Simulation summary

| formula | space group | case | method | remark | result |
|---|---|---|---|---|---|
| 4H-SiC | P63mc | C on Si's site next to F on C's site, in its lowest form at each charge | HSE06 hybrid DFT | not checked against measurements | formation energy relative to the unstrained crystal at -1.5% hydrostatic volume strain, defect charge 0 -62 meV; formation energy relative to the unstrained crystal at +1.5% hydrostatic volume strain, defect charge 0 52 meV; ΔE_form (-2% biaxial strain, (001) plane, q = 0) -421 meV; ΔE_form (+2% biaxial strain, (001) plane, q = 0) 239 meV; change in defect formation energy at -1% strain under uniaxial stress along [100] for charge state 0, most favorable orientation -266 meV; change in defect formation energy at +1% strain under uniaxial stress along [100] for charge state 0, most favorable orientation -38 meV |
| zincblende GaP | - | interstitial H atom adjacent to a substitutional N impurity at the P site, lowest-energy structure taken separately for each charge | HSE06 hybrid DFT | not checked against measurements | formation energy relative to the unstrained crystal at -1.5% hydrostatic volume strain, defect charge 0 -56 meV; formation energy relative to the unstrained crystal at +1.5% hydrostatic volume strain, defect charge 0 52 meV; E_f(ε) − E_f(0) for charge state q = 0, biaxial strain ε = -2% in the (001) plane, most favorable orientation -106 meV; E_f(ε) − E_f(0) for charge state q = 0, biaxial strain ε = +2% in the (001) plane, most favorable orientation 64 meV; change in defect formation energy at -1% strain under uniaxial stress along [110] for charge state 0, most favorable orientation -70 meV; change in defect formation energy at +1% strain under uniaxial stress along [110] for charge state 0, most favorable orientation -32 meV |
| B2 RuAl | - | substitutional Cd impurity at the Ru site | DFT (PBEsol) | not checked against measurements | hydrostatic strain-induced shift in formation energy at ΔV/V = -1.5% 124 meV; hydrostatic strain-induced shift in formation energy at ΔV/V = +1.5% -124 meV; change in defect formation energy at -2% biaxial strain in the (001) plane 177 meV; change in defect formation energy at +2% biaxial strain in the (001) plane -163 meV; formation energy change ΔE_form (uniaxial stress ∥ [100], -1% strain) 30 meV; formation energy change ΔE_form (uniaxial stress ∥ [100], +1% strain) -29 meV |
| hexagonal La₂O₃ | P3̄m1 | substitutional Fe impurity at the La site, lowest-energy structure taken separately for each charge | HSE06 hybrid DFT | the supercell may bias an open shell's anisotropy; not checked against measurements | formation energy relative to the unstrained crystal at -1.5% hydrostatic volume strain, defect charge 0 -32 meV; formation energy relative to the unstrained crystal at +1.5% hydrostatic volume strain, defect charge 0 13 meV; ΔE_form (-2% biaxial strain, (001) plane, q = 0) -380 meV; ΔE_form (+2% biaxial strain, (001) plane, q = 0) 250 meV; change in defect formation energy at -1% strain under uniaxial stress along [100] for charge state 0, most favorable orientation -32 meV; change in defect formation energy at +1% strain under uniaxial stress along [100] for charge state 0, most favorable orientation 22 meV |
| zincite (ZnO) | - | missing O atom, lowest-energy structure taken separately for each charge | HSE06 hybrid DFT | not checked against measurements | ΔEf (q = +2, EF = E_VBM) at a hydrostatic volume change ΔV/V0 = -1.5% 194 meV; ΔEf (q = +2, EF = E_VBM) at a hydrostatic volume change ΔV/V0 = +1.5% -197 meV; E_form(ε_biax = -2%) − E_form(ε_biax = 0), (001) plane, q = +2, EF = EV 324 meV; E_form(ε_biax = +2%) − E_form(ε_biax = 0), (001) plane, q = +2, EF = EV -398 meV; ΔE^f (q = +2, EF = Ev, σ ∥ [100], ε = -1%) 81 meV; ΔE^f (q = +2, EF = Ev, σ ∥ [100], ε = +1%) -21 meV |
| diamond cubic Si | Fd3̄m | interstitial C atom adjacent to substitutional B, lowest-energy structure taken separately for each charge | HSE06 hybrid DFT | - | formation energy relative to the unstrained crystal at -1.5% hydrostatic volume strain, defect charge 0 -19 meV; formation energy relative to the unstrained crystal at +1.5% hydrostatic volume strain, defect charge 0 18 meV; E_f(ε) − E_f(0) for charge state q = 0, biaxial strain ε = -2% in the (001) plane, most favorable orientation -339 meV; E_f(ε) − E_f(0) for charge state q = 0, biaxial strain ε = +2% in the (001) plane, most favorable orientation -132 meV; change in defect formation energy at -1% strain under uniaxial stress along [110] for charge state 0, most favorable orientation -103 meV; change in defect formation energy at +1% strain under uniaxial stress along [110] for charge state 0, most favorable orientation -31 meV |
| B2 NiAl | Pm3̄m | substitutional Ir impurity at the Al site | DFT (PBEsol) | not checked against measurements | hydrostatic strain-induced shift in formation energy at ΔV/V = -1.5% 29 meV; hydrostatic strain-induced shift in formation energy at ΔV/V = +1.5% -24 meV; change in defect formation energy at -2% biaxial strain in the (001) plane -46 meV; change in defect formation energy at +2% biaxial strain in the (001) plane -85 meV; formation energy change ΔE_form (uniaxial stress ∥ [100], -1% strain) -3 meV; formation energy change ΔE_form (uniaxial stress ∥ [100], +1% strain) -10 meV |
| β-Si3N4 | P63/m | Pd on Si's site, in its lowest form at each charge | HSE06 hybrid DFT | the supercell may bias an open shell's anisotropy; not checked against measurements | ΔEf (q = -2, EF = E_VBM) at a hydrostatic volume change ΔV/V0 = -1.5% 326 meV; ΔEf (q = -2, EF = E_VBM) at a hydrostatic volume change ΔV/V0 = +1.5% -326 meV; E_form(ε_biax = -2%) − E_form(ε_biax = 0), (001) plane, q = -2, EF = EV 444 meV; E_form(ε_biax = +2%) − E_form(ε_biax = 0), (001) plane, q = -2, EF = EV -546 meV; strain-induced shift in formation energy for the lowest-energy defect orientation, uniaxial stress along [100], -1% strain, q = -2, EF = E_VBM 0 meV; strain-induced shift in formation energy for the lowest-energy defect orientation, uniaxial stress along [100], +1% strain, q = -2, EF = E_VBM -117 meV |
| C11b MoSi₂ | - | substitutional S impurity at the Si site | DFT (PBEsol) | not checked against measurements | hydrostatic strain-induced shift in formation energy at ΔV/V = -1.5% 9 meV; hydrostatic strain-induced shift in formation energy at ΔV/V = +1.5% -12 meV; change in defect formation energy at -2% biaxial strain in the (001) plane 66 meV; change in defect formation energy at +2% biaxial strain in the (001) plane -101 meV; formation energy change ΔE_form (uniaxial stress ∥ [100], -1% strain) 9 meV; formation energy change ΔE_form (uniaxial stress ∥ [100], +1% strain) -21 meV |
| alpha-quartz SiO₂ | P3₂21 | interstitial K atom, lowest-energy structure taken separately for each charge | HSE06 hybrid DFT | a doubtful state; depends on the cell's size; not checked against measurements | ΔEf (q = -1, EF = E_VBM) at a hydrostatic volume change ΔV/V0 = -1.5% 179 meV; ΔEf (q = -1, EF = E_VBM) at a hydrostatic volume change ΔV/V0 = +1.5% -171 meV; E_form(ε_biax = -2%) − E_form(ε_biax = 0), (001) plane, q = -1, EF = EV 525 meV; strain-induced shift in formation energy for the lowest-energy defect orientation, uniaxial stress along [100], -1% strain, q = -1, EF = E_VBM 68 meV; strain-induced shift in formation energy for the lowest-energy defect orientation, uniaxial stress along [100], +1% strain, q = -1, EF = E_VBM -184 meV |
| bcc W | - | substitutional Ni | DFT (PBEsol) | this method missed its lab check | hydrostatic strain-induced shift in formation energy at ΔV/V = -1.5% -125 meV; hydrostatic strain-induced shift in formation energy at ΔV/V = +1.5% 114 meV; change in defect formation energy at -2% biaxial strain in the (110) plane -235 meV; change in defect formation energy at +2% biaxial strain in the (110) plane 141 meV; formation energy change ΔE_form (uniaxial stress ∥ [100], -1% strain) -47 meV; formation energy change ΔE_form (uniaxial stress ∥ [100], +1% strain) 25 meV |
| bixbyite Y₂O₃ | - | substitutional Cu impurity at the Y site, lowest-energy structure taken separately for each charge | HSE06 hybrid DFT | the supercell may bias an open shell's anisotropy; not checked against measurements | ΔEf (q = -1, EF = E_VBM) at a hydrostatic volume change ΔV/V0 = -1.5% -42 meV; ΔEf (q = -1, EF = E_VBM) at a hydrostatic volume change ΔV/V0 = +1.5% 32 meV; formation energy relative to the unstrained crystal at -2% biaxial strain in the (001) plane, most stable orientation, defect charge -1, Fermi energy at the valence band edge -109 meV; formation energy relative to the unstrained crystal at +2% biaxial strain in the (001) plane, most stable orientation, defect charge -1, Fermi energy at the valence band edge -47 meV; strain-induced shift in formation energy for the lowest-energy defect orientation, uniaxial stress along [110], -1% strain, q = -1, EF = E_VBM -59 meV; strain-induced shift in formation energy for the lowest-energy defect orientation, uniaxial stress along [110], +1% strain, q = -1, EF = E_VBM -41 meV |
| wurtzite GaN | P63mc | P on N's site next to interstitial N, in its lowest form at each charge | HSE06 hybrid DFT | not checked against measurements | ΔEf (q = -1, EF = E_VBM) at a hydrostatic volume change ΔV/V0 = -1.5% 429 meV; ΔEf (q = -1, EF = E_VBM) at a hydrostatic volume change ΔV/V0 = +1.5% -419 meV; E_form(ε_biax = -2%) − E_form(ε_biax = 0), (001) plane, q = -1, EF = EV 836 meV; E_form(ε_biax = +2%) − E_form(ε_biax = 0), (001) plane, q = -1, EF = EV -1033 meV; strain-induced shift in formation energy for the lowest-energy defect orientation, uniaxial stress along [100], -1% strain, q = -1, EF = E_VBM 52 meV; strain-induced shift in formation energy for the lowest-energy defect orientation, uniaxial stress along [100], +1% strain, q = -1, EF = E_VBM -213 meV |
| wurtzite AlN | P6₃mc | substitutional Zr impurity at the Al site, lowest-energy structure taken separately for each charge | HSE06 hybrid DFT | not checked against measurements | formation energy relative to the unstrained crystal at -1.5% hydrostatic volume strain, defect charge 0 190 meV; formation energy relative to the unstrained crystal at +1.5% hydrostatic volume strain, defect charge 0 -185 meV; ΔE_form (-2% biaxial strain, (001) plane, q = 0) 535 meV; ΔE_form (+2% biaxial strain, (001) plane, q = 0) -524 meV; change in defect formation energy at -1% strain under uniaxial stress along [100] for charge state 0, most favorable orientation 74 meV; change in defect formation energy at +1% strain under uniaxial stress along [100] for charge state 0, most favorable orientation -118 meV |
| β-Ga2O3 | C2/m | N on O's site next to N on O's site, in its lowest form at each charge | HSE06 hybrid DFT | not checked against measurements | ΔEf (q = +2, EF = E_VBM) at a hydrostatic volume change ΔV/V0 = -1.5% 101 meV; ΔEf (q = +2, EF = E_VBM) at a hydrostatic volume change ΔV/V0 = +1.5% -105 meV; E_form(ε_biax = -2%) − E_form(ε_biax = 0), (001) plane, q = +2, EF = EV 96 meV; E_form(ε_biax = +2%) − E_form(ε_biax = 0), (001) plane, q = +2, EF = EV 93 meV; ΔE^f (q = +2, EF = Ev, σ ∥ [100], ε = -1%) -73 meV; ΔE^f (q = +2, EF = Ev, σ ∥ [100], ε = +1%) 78 meV |
| HfZrO₄ | Pc | substitutional Ge impurity at the Hf site, ordered phase of the alloy, minimum-energy defect configuration at each q | HSE06 hybrid DFT | the supercell may bias an open shell's anisotropy; not checked against measurements | ΔEf (q = +1, EF = E_VBM) at a hydrostatic volume change ΔV/V0 = -1.5% -3 meV; ΔEf (q = +1, EF = E_VBM) at a hydrostatic volume change ΔV/V0 = +1.5% -19 meV; E_form(ε_biax = -2%) − E_form(ε_biax = 0), (001) plane, q = +1, EF = EV -62 meV; E_form(ε_biax = +2%) − E_form(ε_biax = 0), (001) plane, q = +1, EF = EV -106 meV; ΔE^f (q = +1, EF = Ev, σ ∥ [100], ε = -1%) 37 meV; ΔE^f (q = +1, EF = Ev, σ ∥ [100], ε = +1%) -57 meV |
| baddeleyite-type HfO₂ | - | interstitial N atom adjacent to a substitutional Si impurity at the Hf site, lowest-energy structure taken separately for each charge | HSE06 hybrid DFT | the supercell may bias an open shell's anisotropy; not checked against measurements | ΔEf (q = +2, EF = E_VBM) at a hydrostatic volume change ΔV/V0 = -1.5% 102 meV; ΔEf (q = +2, EF = E_VBM) at a hydrostatic volume change ΔV/V0 = +1.5% -136 meV; E_form(ε_biax = -2%) − E_form(ε_biax = 0), (001) plane, q = +2, EF = EV 23 meV; E_form(ε_biax = +2%) − E_form(ε_biax = 0), (001) plane, q = +2, EF = EV -284 meV; ΔE^f (q = +2, EF = Ev, σ ∥ [100], ε = -1%) -61 meV; ΔE^f (q = +2, EF = Ev, σ ∥ [100], ε = +1%) 54 meV |
| sinoite (Si₂N₂O) | - | silicon–nitrogen divacancy, lowest-energy structure taken separately for each charge | HSE06 hybrid DFT | the supercell may bias an open shell's anisotropy; not checked against measurements | formation energy relative to the unstrained crystal at -1.5% hydrostatic volume strain, defect charge 0 -229 meV; formation energy relative to the unstrained crystal at +1.5% hydrostatic volume strain, defect charge 0 222 meV; ΔE_form (-2% biaxial strain, (001) plane, q = 0) 8 meV; ΔE_form (+2% biaxial strain, (001) plane, q = 0) -165 meV; ΔEf (q = 0) at -1% strain under uniaxial stress along [100] 65 meV; ΔEf (q = 0) at +1% strain under uniaxial stress along [100] -88 meV |
| rock-salt TiC | Fm-3m | vacancy of C | DFT (PBEsol) | not checked against measurements | hydrostatic strain-induced shift in formation energy at ΔV/V = -1.5% 12 meV; hydrostatic strain-induced shift in formation energy at ΔV/V = +1.5% -20 meV; change in defect formation energy at -2% biaxial strain in the (001) plane 9 meV; change in defect formation energy at +2% biaxial strain in the (001) plane -50 meV; formation energy change ΔE_form (uniaxial stress ∥ [100], -1% strain) 5 meV; formation energy change ΔE_form (uniaxial stress ∥ [100], +1% strain) -8 meV |
| α-Al₂O₃ | - | substitutional Hf impurity at the Al site, lowest-energy structure taken separately for each charge | HSE06 hybrid DFT | not checked against measurements | ΔEf (q = +1, EF = E_VBM) at a hydrostatic volume change ΔV/V0 = -1.5% 251 meV; ΔEf (q = +1, EF = E_VBM) at a hydrostatic volume change ΔV/V0 = +1.5% -243 meV; E_form(ε_biax = -2%) − E_form(ε_biax = 0), (001) plane, q = +1, EF = EV 652 meV; E_form(ε_biax = +2%) − E_form(ε_biax = 0), (001) plane, q = +1, EF = EV -394 meV; ΔE^f (q = +1, EF = Ev, σ ∥ [100], ε = -1%) 111 meV; ΔE^f (q = +1, EF = Ev, σ ∥ [100], ε = +1%) -72 meV |
| diamond-cubic Ge | - | interstitial H atom adjacent to an interstitial H atom, lowest-energy structure taken separately for each charge | HSE06 hybrid DFT | - | formation energy relative to the unstrained crystal at -1.5% hydrostatic volume strain, defect charge 0 42 meV; formation energy relative to the unstrained crystal at +1.5% hydrostatic volume strain, defect charge 0 -41 meV; E_f(ε) − E_f(0) for charge state q = 0, biaxial strain ε = -2% in the (001) plane, most favorable orientation 76 meV; E_f(ε) − E_f(0) for charge state q = 0, biaxial strain ε = +2% in the (001) plane, most favorable orientation -71 meV; change in defect formation energy at -1% strain under uniaxial stress along [110] for charge state 0, most favorable orientation 17 meV; change in defect formation energy at +1% strain under uniaxial stress along [110] for charge state 0, most favorable orientation -19 meV |
| B20 CoSi | P213 | Ge on Co's site | DFT (PBEsol) | not checked against measurements | hydrostatic strain-induced shift in formation energy at ΔV/V = -1.5% 193 meV; hydrostatic strain-induced shift in formation energy at ΔV/V = +1.5% -188 meV; change in defect formation energy at -2% biaxial strain in the (001) plane 298 meV; change in defect formation energy at +2% biaxial strain in the (001) plane -313 meV; formation energy change ΔE_form (uniaxial stress ∥ [100], -1% strain) 54 meV; formation energy change ΔE_form (uniaxial stress ∥ [100], +1% strain) -57 meV |
| bixbyite In₂O₃ | - | substitutional Al impurity at the In site, lowest-energy structure taken separately for each charge | HSE06 hybrid DFT | not checked against measurements | formation energy relative to the unstrained crystal at -1.5% hydrostatic volume strain, defect charge 0 -194 meV; formation energy relative to the unstrained crystal at +1.5% hydrostatic volume strain, defect charge 0 183 meV; E_f(ε) − E_f(0) for charge state q = 0, biaxial strain ε = -2% in the (001) plane, most favorable orientation -260 meV; E_f(ε) − E_f(0) for charge state q = 0, biaxial strain ε = +2% in the (001) plane, most favorable orientation 252 meV; change in defect formation energy at -1% strain under uniaxial stress along [110] for charge state 0, most favorable orientation -55 meV; change in defect formation energy at +1% strain under uniaxial stress along [110] for charge state 0, most favorable orientation 32 meV |
| monoclinic ZrO₂ | - | substitutional N impurity at the O site adjacent to a substitutional F impurity at the O site, lowest-energy structure taken separately for each charge | HSE06 hybrid DFT | the supercell may bias an open shell's anisotropy; unreliable, as a carrier is only weakly bound; not checked against measurements | ΔEf (q = -1, EF = E_VBM) at a hydrostatic volume change ΔV/V0 = -1.5% 83 meV; ΔEf (q = -1, EF = E_VBM) at a hydrostatic volume change ΔV/V0 = +1.5% -57 meV; E_form(ε_biax = -2%) − E_form(ε_biax = 0), (001) plane, q = -1, EF = EV 232 meV; E_form(ε_biax = +2%) − E_form(ε_biax = 0), (001) plane, q = -1, EF = EV -168 meV; ΔE^f (q = -1, EF = Ev, σ ∥ [100], ε = -1%) 74 meV; ΔE^f (q = -1, EF = Ev, σ ∥ [100], ε = +1%) -72 meV |
| Ni | Fm3̄m | vacancy | RPBE | this method missed its lab check | hydrostatic strain-induced shift in formation energy at ΔV/V = -1.5% -68 meV; hydrostatic strain-induced shift in formation energy at ΔV/V = +1.5% 60 meV; change in defect formation energy at -2% biaxial strain in the (111) plane -154 meV; change in defect formation energy at +2% biaxial strain in the (111) plane 95 meV; formation energy change ΔE_form (uniaxial stress ∥ [100], -1% strain) -15 meV; formation energy change ΔE_form (uniaxial stress ∥ [100], +1% strain) 10 meV |
| zincblende SiGe | - | substitutional Ir impurity at the Si site, ordered phase of the alloy, minimum-energy defect configuration at each q | HSE06 hybrid DFT | not checked against measurements | ΔEf (q = +1, EF = E_VBM) at a hydrostatic volume change ΔV/V0 = -1.5% -2 meV; ΔEf (q = +1, EF = E_VBM) at a hydrostatic volume change ΔV/V0 = +1.5% 4 meV; formation energy relative to the unstrained crystal at -2% biaxial strain in the (001) plane, most stable orientation, defect charge +1, Fermi energy at the valence band edge 79 meV; formation energy relative to the unstrained crystal at +2% biaxial strain in the (001) plane, most stable orientation, defect charge +1, Fermi energy at the valence band edge 166 meV; strain-induced shift in formation energy for the lowest-energy defect orientation, uniaxial stress along [110], -1% strain, q = +1, EF = E_VBM 68 meV; strain-induced shift in formation energy for the lowest-energy defect orientation, uniaxial stress along [110], +1% strain, q = +1, EF = E_VBM 41 meV |
| zincblende AlAs | - | Al-on-As antisite, lowest-energy structure taken separately for each charge | HSE06 hybrid DFT | not checked against measurements | formation energy relative to the unstrained crystal at -1.5% hydrostatic volume strain, defect charge 0 73 meV; formation energy relative to the unstrained crystal at +1.5% hydrostatic volume strain, defect charge 0 -73 meV; E_f(ε) − E_f(0) for charge state q = 0, biaxial strain ε = -2% in the (001) plane, most favorable orientation -51 meV; E_f(ε) − E_f(0) for charge state q = 0, biaxial strain ε = +2% in the (001) plane, most favorable orientation -159 meV; change in defect formation energy at -1% strain under uniaxial stress along [110] for charge state 0, most favorable orientation 4 meV; change in defect formation energy at +1% strain under uniaxial stress along [110] for charge state 0, most favorable orientation -66 meV |
| rhombohedral LaAlO3 | R-3c | vacancy of Al next to interstitial H, in its lowest form at each charge | HSE06 hybrid DFT | rough, as the host's stress is far from linear; not checked against measurements | ΔEf (q = -2, EF = E_VBM) at a hydrostatic volume change ΔV/V0 = -1.5% 132 meV; ΔEf (q = -2, EF = E_VBM) at a hydrostatic volume change ΔV/V0 = +1.5% -146 meV; E_form(ε_biax = +2%) − E_form(ε_biax = 0), (001) plane, q = -2, EF = EV -580 meV; strain-induced shift in formation energy for the lowest-energy defect orientation, uniaxial stress along [100], -1% strain, q = -2, EF = E_VBM -162 meV; strain-induced shift in formation energy for the lowest-energy defect orientation, uniaxial stress along [100], +1% strain, q = -2, EF = E_VBM -141 meV |
| hexagonal close-packed Ru | - | substitutional Ga | DFT (PBEsol) | this method missed its lab check | hydrostatic strain-induced shift in formation energy at ΔV/V = -1.5% 25 meV; hydrostatic strain-induced shift in formation energy at ΔV/V = +1.5% -30 meV; change in defect formation energy at -2% biaxial strain in the (001) plane -30 meV; change in defect formation energy at +2% biaxial strain in the (001) plane -25 meV; formation energy change ΔE_form (uniaxial stress ∥ [100], -1% strain) -6 meV; formation energy change ΔE_form (uniaxial stress ∥ [100], +1% strain) -3 meV |
| zircon-type HfSiO₄ | - | substitutional Al impurity at the Si site, lowest-energy structure taken separately for each charge | HSE06 hybrid DFT | not checked against measurements | ΔEf (q = -1, EF = E_VBM) at a hydrostatic volume change ΔV/V0 = -1.5% 112 meV; ΔEf (q = -1, EF = E_VBM) at a hydrostatic volume change ΔV/V0 = +1.5% -113 meV; E_form(ε_biax = -2%) − E_form(ε_biax = 0), (001) plane, q = -1, EF = EV 86 meV; E_form(ε_biax = +2%) − E_form(ε_biax = 0), (001) plane, q = -1, EF = EV -78 meV; ΔE^f (q = -1, EF = Ev, σ ∥ [100], ε = -1%) 18 meV; ΔE^f (q = -1, EF = Ev, σ ∥ [100], ε = +1%) -19 meV |
| θ-CuAl₂ | I4/mcm | substitutional Pt impurity at the Al site | DFT (PBEsol) | not checked against measurements | hydrostatic strain-induced shift in formation energy at ΔV/V = -1.5% -34 meV; hydrostatic strain-induced shift in formation energy at ΔV/V = +1.5% 34 meV; change in defect formation energy at -2% biaxial strain in the (001) plane 39 meV; change in defect formation energy at +2% biaxial strain in the (001) plane -110 meV; formation energy change ΔE_form (uniaxial stress ∥ [100], -1% strain) 7 meV; formation energy change ΔE_form (uniaxial stress ∥ [100], +1% strain) -16 meV |
| C54 TiSi₂ | Fddd | substitutional Be impurity at the Ti site | DFT (PBEsol) | not checked against measurements | hydrostatic strain-induced shift in formation energy at ΔV/V = -1.5% -43 meV; hydrostatic strain-induced shift in formation energy at ΔV/V = +1.5% 34 meV; change in defect formation energy at -2% biaxial strain in the (001) plane -189 meV; formation energy change ΔE_form (uniaxial stress ∥ [100], -1% strain) -60 meV; formation energy change ΔE_form (uniaxial stress ∥ [100], +1% strain) 48 meV |